ThOs2B2 (No. 70) was studied in r²SCAN, where its colour CIELAB (L*) equals 75, its colour CIELAB (a*) equals 4, its colour CIELAB (b*) equals 4 and its colour CIELAB (C*) equals 6. Within r²SCAN, ScMg4Pt5 (No. 123) is found to have a colour CIELAB (L*) of 85, a colour CIELAB (a*) of -1, a colour CIELAB (b*) of 7 and a colour CIELAB (C*) of 7. MgB (No. 69) was studied in r²SCAN, where its colour CIELAB (L*) equals 85, its colour CIELAB (a*) equals 1, its colour CIELAB (b*) equals 0.00 and its colour CIELAB (C*) equals 1. SrCaNi4Ge2 (P-6m2) was studied in r²SCAN, where its colour CIELAB (L*) equals 72, its colour CIELAB (a*) equals 4, its colour CIELAB (b*) equals -4 and its colour CIELAB (C*) equals 6.